Task: estimate the r2SCAN+rVV10 result for Fr2LiBiBr6 (space group Fm-3m).
Answer: Bi 6s orbital occupancy per atom 2.0, occupied Bi 6s band center relative to the valence band maximum -9.27 eV, Bi 6p orbital occupancy per atom 2.0, Br 4p orbital occupancy per atom 5.6 and occupied Br 4p band center relative to the valence band maximum -1.29 eV

Q: What does r2SCAN+rVV10 give for Ba6In2OF (space group Fm-3m)?
A: The O 2p orbital occupancy per atom is 5.3, the occupied O 2p band center relative to the Fermi level is -4.26 eV, the F 2p orbital occupancy per atom is 5.7 and the occupied F 2p band center relative to the Fermi level is -7.68 eV.